First-principles data

According to RPBE, diffusion of fluorine along the Σ5 (310)[001] symmetrical tilt grain boundary in body-centered cubic tungsten (remark: the same calculation in r2SCAN missed its lab check) has a substitutional fluorine energy relative to the most stable fluorine state there of 0.24 eV and an energy difference between interstitial F and the most stable state of F there of 0.00 eV.